gaseous Hf(vinyl)(NMe2)3
functional: PBE0-D3(BJ)
d_Hf-C (central atom-ligand bond): 2.234 angstrom
d_Hf-N (central atom-ligand bond): 2.020 angstrom
intrinsic atomic orbital charge on the central Hf: 1.35 e
Bader charge of the central Hf atom: 2.39 e

gaseous VI
functional: ωB97M-V//PBE0-D3(BJ)
energy of the broken-symmetry triplet relative to the quintet: 60.9 kJ/mol